SrZn2Sb2 [P-3m1] (+3% uniaxial strain along [11-20]) was studied in SevenNet-l3i5 (machine-learned potential), where its total energy per atom referenced to zero strain equals 3.598 meV/atom and its uniaxial stress (tension positive) equals 1.358 GPa.